Within r²SCAN, trigonal ordered Ga0.5Al1.5BN3 in P31m is found to have a hole effective mass (harmonic mean over directions) of 0.673 m_0 and a mixing enthalpy with respect to P3m1 GaAlN2 and P3m1 BAlN2 of -42.58 meV/atom.
trigonal Sc2Ge2Se3S2 in P-3m1 was studied in SCAN, where its hole effective mass (harmonic mean over directions) equals 0.461 m_0.
Within BLYP, rhombohedral ordered PbS0.8Se0.2 in R-3m (remark: doubtful) is found to have a hole effective mass (harmonic mean over directions) of 0.150 m_0.
Within GGA-PBEsol, HfZrSn2Se8 in C2 (remark: doubtful) is found to have a hole effective mass (harmonic mean over directions) of 0.632 m_0.
Within GGA-PBEsol, Ge3Sn2SiN8 in C2 (remark: doubtful) is found to have a hole effective mass (harmonic mean over directions) of 1.518 m_0.
Within GGA-PBE, monoclinic ordered YSc0.5In1.5N3 in Pm is found to have a hole effective mass (harmonic mean over directions) of 0.681 m_0 and a mixing enthalpy with respect to Cmcm YSc2N3 and Cmcm YIn2N3 of 14.45 meV/atom.
Within GGA-PBE, tetragonal ordered PbMo0.5W0.5O4 in I-4 is found to have a hole effective mass (harmonic mean over directions) of 1.583 m_0, a highest zone-center phonon frequency of the computed cell of 892.0 cm-1 and a mixing enthalpy with respect to I41/a PbWO4 and I41/a PbMoO4 of 0.253 meV/atom.
monoclinic In3GaSc2N6 in Cm was studied in WC, where its hole effective mass (harmonic mean over directions) equals 0.438 m_0.
cubic ordered RbCd0.5Hg0.5F3 in Fm-3m was studied in WC (remark: doubtful), where its hole effective mass (harmonic mean over directions) equals 0.858 m_0.
trigonal LiCuCl2 in P3m1 was studied in PBE+D3 (remark: doubtful), where its hole effective mass (harmonic mean over directions) equals 1.614 m_0.
Within WC, orthorhombic ZrSnGe2O8 in C222 is found to have a hole effective mass (harmonic mean over directions) of 3.364 m_0.
monoclinic ordered Al0.25Ga0.75P0.25As0.5Sb0.25 in Cm was studied in GGA-PBEsol, where its hole effective mass (harmonic mean over directions) equals 0.112 m_0, its polycrystalline shear modulus in the Voigt-Reuss-Hill approximation equals 40.31 GPa, its E_VRH equals 100.9 GPa, its highest zone-center phonon frequency of the computed cell equals 381.1 cm-1 and its mixing enthalpy with respect to Cm Ga4PAs2Sb and Cm Al4PAs2Sb equals -6.298 meV/atom.
monoclinic YGa3Sc6N10 in Pm was studied in GGA-PBEsol, where its hole effective mass (harmonic mean over directions) equals 0.480 m_0 and its mixing enthalpy with respect to C2/m Y2Sc3N5 and C2/m Ga2Sc3N5 equals 28.55 meV/atom.
CsK3Ag2SbBi in Pm was studied in r2SCAN+rVV10 (remark: doubtful), where its hole effective mass (harmonic mean over directions) equals 2.196 m_0.
Within PBE+D3(BJ), a two-dimensional (2D) nanosheet of monoclinic ordered Sb2S1.5Te1.5 in C2/m (thickness 1 layer) (remark: doubtful) is found to have a hole effective mass (harmonic mean over directions) of 0.927 m_0.
monoclinic ordered In0.6Ga0.2Al0.2P0.2As0.8 in Cm was studied in r²SCAN, where its hole effective mass (harmonic mean over directions) equals 0.127 m_0 and its mixing enthalpy with respect to Imm2 Ga4AlPAs4 and Imm2 In4AlPAs4 equals 6.559 meV/atom.
MgZnBr3Cl in P-1 was studied in LDA (remark: doubtful), where its hole effective mass (harmonic mean over directions) equals 1.157 m_0.
Within GGA-PBEsol, orthorhombic AlTaO4 in Cmmm is found to have a hole effective mass (harmonic mean over directions) of 1.640 m_0.
tetragonal ordered Zr0.5Ti0.5Sn0.5Si0.5O4 in I-4m2 was studied in mBJ, where its hole effective mass (harmonic mean over directions) equals 4.591 m_0.
monoclinic ordered Sn0.5Ge0.5Bi2Te4 in C2/m was studied in GLLB-SC, where its hole effective mass (harmonic mean over directions) equals 0.107 m_0.
Within LDA, a two-dimensional (2D) nanosheet of orthorhombic SnO in Pmn2_1 (thickness 1 layer) is found to have a hole effective mass (harmonic mean over directions) of 0.830 m_0.
Sn4S5Se3 in P3m1 was studied in r2SCAN+rVV10, where its hole effective mass (harmonic mean over directions) equals 0.756 m_0.
Within LDA, a two-dimensional (2D) nanosheet of hexagonal SnO2 in P6_3mc (5-layer stack) is found to have a hole effective mass (harmonic mean over directions) of 4.431 m_0.
hexagonal MoSeTe in P6_3mc was studied in PBE+D3(BJ), where its hole effective mass (harmonic mean over directions) equals 1.085 m_0.